formula & method & remark & result \\
\hline
single Cr atom adsorbed on Pt(100) & RPBE & the same calculation in r2SCAN+rVV10 missed its lab check on barriers & surface migration energy by the hopping mechanism, easiest direction 0.876 eV; activation energy for adatom exchange with a surface atom 0.385 eV \\
isolated Ag adatom on Cu(100) under 1.5% biaxial compressive strain & r²SCAN+rVV10 & not checked against measurements & surface migration energy by the hopping mechanism, easiest direction 0.406 eV \\
isolated W adatom on Ag(111) under 3% biaxial compressive strain & DFT-PBEsol & not checked against measurements & surface migration energy by the hopping mechanism, easiest direction 0.023 eV \\
a single In adatom on Al(110) & r²SCAN+rVV10 & this method missed its lab check on barriers & surface migration energy by the hopping mechanism, easiest direction 0.421 eV; hopping barrier in the direction with the second-lowest diffusion barrier 0.705 eV; activation energy for adatom exchange with a surface atom 0.613 eV \\
isolated Au adatom on Rh(111) under 3% biaxial compressive strain & r²SCAN+rVV10 & not checked against measurements; the slab's magnetism may be an artefact & surface migration energy by the hopping mechanism, easiest direction 0.118 eV \\